Computed values

1. Zr2Ta2Rh [I4/mmm], (101) surface, 13.0 Å film: r2SCAN workfunction 3.08 eV